Calculated properties

Crystal  Symmetry  Case  Theory  Remark  Surface formation energy [J/m2]
As1 Sc1 Se1 (001) surface  Pnma  film 4.5 angstroms in thickness  r2SCAN+D3(BJ)-ATM  -  0.5
Hf5Zn3 intermetallic  P4/mmm  (110)-oriented surface, film 11.3 angstroms in thickness  r2SCAN meta-GGA  -  2.0
NaLiZnO2 (sodium lithium zinc oxide)  C2/m  (100)-oriented surface, film 10.5 angstroms in thickness  SCAN+rVV10  doubtful: it includes the strain energy of another functional's geometry  0.7
CaZn2Al2 intermetallic  P4/nmm  (110)-oriented surface, film 6.2 angstroms in thickness  r2SCAN meta-GGA  -  1.1